DFT results

We ran PET-OMat-S (machine-learned potential) on niobium indium aluminum carbide (Nb4InAlC2) (P-6m2) and found that its mean atomic volume is 15.5 Å³ per atom.

When C6H4BCl3N2S (C2/m) is calculated with r2SCAN+D3(BJ)+SOC, the mean atomic volume is 14.0 Å³ per atom.

When Zn3SeTe2 (I-4m2) is calculated with DFT (LDA) (remark: without LO-TO splitting), the ω_max(Γ) is 228 cm-1.

We ran r2SCAN+D3(BJ) on ordered TiS1.2Te0.8 (P3m1) and found that its E_form is -1.28 eV atom⁻¹.